Crystal, Symmetry, Case, Method, Remark, Result, measured
RbK2NbO4, I-42m, "(100) surface, 11.8 Å film", r2SCAN, -, electron affinity 1.5 eV, -
Pd2CuSn, "P4/mmm, No. 123", "neutral copper-on-tin antisite defect (Cu_Sn), 32-atom supercell, elemental reference states", PBEsol, -, formation energy 0.6 eV, -
Be4SeO7, "R3, No. 146", -, MACE-MPA-0 (machine-learned potential), -, highest zone-centre vibration of the computed cell 795.8 cm⁻¹, -
TiRhCu, "I4mm, No. 107", -, PBEsol, -, density of states within about 0.2 eV of the Fermi level 0.491 states/eV per atom; mean Fermi velocity 2.862 10⁵ m/s, -
Cs2TaBr6, "Fm-3m, No. 225", "(110) surface plane, t_film = 7.5 Å", rev-vdW-DF2, doubtful: it includes the strain energy of another functional's geometry, surface energy 0.2 J/m², -
CsAlSe2, C2/c, "(001) surface, 5.5 Å film", MVS, -, electron affinity 1.5 eV, -
IrBi2, C2/m, -, HSE06, doubtful: it includes the strain energy of another functional's geometry, formation energy -0.1 eV per atom, -
InS, Pnnm, "Ti substituting for In, 25% Ti", HISS, -, calculated gap between filled and empty levels 1.159 eV; net spin moment of the cell 1 μB; largest spin moment on one atom 0.938 μB, -
Mg2AgGaTe4, "I-42m, No. 121", "aluminum replacing gallium (Al_Ga), substitution level 1/4", r2SCAN, -, substitution energy -0.5 eV, -
Ta3Nb5P8, P1, "neutral P vacancy (site 5 of 5), 32-atom cell, from the pure elements", PET-OMat-S (machine-learned potential), -, formation energy 4.1 eV, -
Ba4Ag4ZnCoO4Se4, "Cmmm, No. 65", -, r2SCAN, -, volume 20 Å³ per atom, -
MnP-type PtGe, "Pnma, No. 62", -, r2SCAN+SOC, -, density of states within about 0.2 eV of the Fermi level 0.244 states/eV per atom, -
In5GaP2As4, "P3m1, No. 156", -, HSE06, -, calculated widest gap near the Fermi level 0.461 eV; calculated gap between filled and empty levels 0.461 eV, -
A15 V3Co, -, "germanium replacing vanadium (Ge_V), substitution level 1/24", HSE06, -, substitution energy -0.2 eV, -
NbV2Ga2, -, "(001)-cut slab, ~10 Å slab cut parallel to {110} of the tetragonal parent structure, with Ti occupying the outermost V sites", HSE12s, -, calculated band gap 0.0 eV, -
GaAl5P4As2, "P3m1, No. 156", "zinc replacing aluminum (Zn_Al) (site 1 of 5), doped with 5% zinc", HSE06, -, calculated widest gap near the Fermi level 1.665 eV; calculated gap between filled and empty levels 0.000 eV, -
LiTaCoAl, "F-43m, No. 216", "(110) surface plane, t_film = 8.3 Å", PBEsol, -, work function 3.5 eV, -
GaTaO4, C2/m, "(110) surface, 7.2 Å film", HSE06, -, ionization energy 8.1 eV, -
BaGdO3, R-3c, "(10-10) surface, 7.1 Å film", PBEsol, -, mean distance to the nearest neighbour 2.207 Å; distance between the film's outermost nuclei 6.307 Å; shortest distance between two atoms 2.013 Å, -
PtPdSi4, "R-3m, No. 166", "(11-20) surface plane, t_film = 6.1 Å", MS-B86bl, -, density of states within about 0.2 eV of the Fermi level 0.341 states/eV per atom, -
TaS5, P21/m, "sheet, 2 layers", mBEEF, -, density of states within about 0.2 eV of the Fermi level 0.255 states/eV per atom, -
SnS2, "Fd-3m, No. 227", -, r2SCAN, -, calculated smallest direct gap 1.614 eV, "SnS2 (CdI2 type (C6), P-3m1): smallest direct gap = 2.88 eV (direct transition, optical absorption)"
tau-Co23B6, -, -, r2SCAN+rVV10, doubtful: it includes the strain energy of another functional's geometry, formation energy -0.1 eV per atom, -
Sr2OSe, Cmcm, -, GAM, -, volume 27 Å³ per atom, -
In2Ga2Se3Te, "Pm, No. 6", "neutral gallium vacancy (V_Ga) (site 4 of 4), 32-site supercell", r2SCAN-L, -, calculated widest gap near the Fermi level 0.524 eV; calculated gap between filled and empty levels 0.000 eV, -
Cs2VF4, "I4/mmm, No. 139", "(100) surface plane, t_film = 8.5 Å", HSE03, not the ground state, electron affinity 0.7 eV, -
Ni2SeS3, P-3m1, "sheet, 1 layer", r2SCAN+D3(BJ), -, ionization energy 5.7 eV, -
Tl2SiSe3, P-1, "neutral Se vacancy (site 2 of 3), 36-atom cell, from the pure elements", HSE06, doubtful: it includes the strain energy of another functional's geometry, formation energy 2.1 eV, -
Au6Cu5In, P2/m, "(001) surface, 19.9 Å film", r2SCAN+rVV10, -, surface energy 1.5 J/m², -
Ti5CuAl4, "P4/mmm, No. 123", -, PBEsol, -, bulk modulus 124 GPa, -
rock-salt ScN, "Fm-3m, No. 225", "neutral nitrogen vacancy (V_N), nitrogen-rich, 32 atoms/cell", PBEsol, -, formation energy 3.6 eV, -
Rh3Pt, "I4/mmm, No. 139", "(100) surface plane, t_film = 3.8 Å", PBEsol, -, work function 5.5 eV, -